Simulation summary

CrWMoC$_2$ (R3m) by PET-OMat-S (machine-learned potential) → bulk modulus 275 GPa
PtGe (P2$_1$3) by r2SCAN → density of states within about 0.2 eV of the Fermi level 0.296 states/eV per atom
B-phase VO$_2$, -0.8% equibiaxial strain in (001) by PBE → density of states within about 0.4 eV of the Fermi level 0.405 states/eV per atom, spin polarisation near the Fermi level 91.44 %, largest spin moment on one atom 0.914 μB, energy relative to the unstrained cell 1.401 meV/atom, mean in-plane stress, positive in tension -2.579 GPa
ordered Ge$_{0.5}$Si$_{0.5}$O$_2$ (Cmmm), +1.5% [100] uniaxial strain by mBJ → theoretical smallest direct gap 4.694 eV